Calculated properties

bixbyite indium oxide [Ia-3, No. 206], Ga atom occupying an In lattice site, charge +1, spin 1/2, on the In site with 6 O at a mean 2.18 Å, about C1 symmetry, nucleus: In with 6 O at 2.11 to 2.34 Å, 2.34 Å from the atom with the most spin by r2SCAN on HSE06 geometries => indium-115 quadrupole coupling constant eQV_zz/h 180 MHz, spin-up minus spin-down electron count in the atom's Voronoi cell -0.004 electrons